Calculated properties

According to rev-vdW-DF2, AlCl₃/Rh(100) (remark: this method missed its lab check on binding energies) has a harmonic ΔG$_{ads}$ at 200 °C, 10 Pa of -1.16 eV, a harmonic ΔG$_{ads}$ at 300 °C, 10 Pa of -0.92 eV and a harmonic ΔG$_{ads}$ at 400 °C, 10 Pa of -0.67 eV.